Computed values

Within rev-vdW-DF2, a parallel bilayer of HfS2 midway between AbC AbC and AbC BcA stacking (sites labeled bottom to top, uppercase for anions and lowercase for cations) (remark: not checked against measurements; sensitive to the choice of valence shells) is found to have an energy relative to AbC AbC stacking of 26.00 meV per unit cell and an interlayer spacing between the facing atomic planes of 3.103 Å.

Within rev-vdW-DF2 in Quantum ESPRESSO on VASP's geometries, a parallel bilayer of HfSe2 on ZrSe2 midway between AbC AbC and AbC BcA stacking (stacking notation starts at the bottom, capitals mark anions, common in-plane lattice imposed on the layers) (remark: not checked against measurements; sensitive to the choice of valence shells) is found to have an energy relative to AbC AbC stacking of 28.40 meV per unit cell.